Computed values

Within PET-MAD-S 1.6+D3(BJ) (machine-learned potential), CaMgSn2P4 (I-4) is found to have a single-crystal elastic constant C44 of 28.02 GPa, a polycrystalline Poisson's ratio ν (Hill average) of 0.362, a longitudinal sound velocity vl (polycrystalline) of 4.663 km s⁻¹, an aggregate shear-wave velocity VS of 2.170 km s⁻¹ and a Debye temperature from elastic constants of 244.0 K.
Ag2ZnO4 (Fd-3m) was studied in AM05+U+SOC (remark: doubtful: a missing or small moment may come from starting with too little spin, or none), where its DOS within ~0.4 eV of EF equals 1.042 states/eV per atom.
YHg₂Al₂ (I4/mmm, No. 139) was studied in PET-MAD-S 1.6 (machine-learned potential), where its volume per atom equals 21.4 Å3/atom.
Within PBEsol, PtPd₄Cu₃ (Pmmm, No. 47) (remark: without LO-TO splitting) is found to have a highest-frequency Γ mode without LO–TO splitting of 238 cm⁻¹.
CaZn₂O₃ (Pmmn, No. 59) was studied in HSE06+BSE, where its refractive index at λ = 589 nm from the Bethe–Salpeter equation equals 2.115.
Within optB86b-vdW, LiLuNiGe (F4̄3m, No. 216) is found to have a formation energy of -0.58 eV per atom.
Pb₃HfMn₂O₉ (P3̄m1, No. 164) was studied in PBEsol, where its electron band mass equals 1.56 m₀.
Within PBEsol, Ru₃Ni₂Cu (P4mm, No. 99) is found to have a theoretical density of 11.00 g cm⁻³, a mean nearest-neighbour distance of 2.536 Å, a length of lattice vector a of 2.616 Å, a length of lattice vector c of 10.68 Å and a mean Ru-site bond distance (CN = 12) of 2.595 Å.
InGaBi₂ (I4̄2d, No. 122) (under biaxial strain of +3.6% in the (001) plane) was studied in PET-OMAD-S (machine-learned potential), where its energy relative to the unstrained structure equals 11.15 meV per atom and its mean biaxial stress (tension positive) equals 1.357 GPa.
Within PBEsol, NaAgCdSeS (P3m1, No. 156) (ε_[11̄00] = +3%, uniaxial) is found to have a volume per atom of 22.5 Å3/atom.
Within SevenNet-l3i5 (machine-learned potential), In₃Ga₂As₂Sb₃ (R3m, No. 160) is found to have a lowest zone-center optical phonon frequency (negative if imaginary) of 24.39 cm⁻¹.
Au₈Ag₃ (C2/m, No. 12) was studied in AM05, where its theoretical Eg equals 0.00 eV.